{"formula": "a free-standing (101) film of 6 cation layers cut from tetragonal (P42/nmc) HfO2", "case": "indexed on a 3.6 × 3.6 × 5.2 Å cell, bare, doped with 1 Be for Hf and 1 O vacancy per 45 Å² cell, dopants in the middle layers", "xc": "PBEsol on r2SCAN+rVV10 geometries", "remark": "not checked against measurements; the doped film is only metastable", "solution energy (taking up wurtzite BeO and giving off monoclinic HfO2) [eV per Be]": 2.817, "absolute value of the change in the vacuum potential jump on dopant incorporation [eV]": 0.34}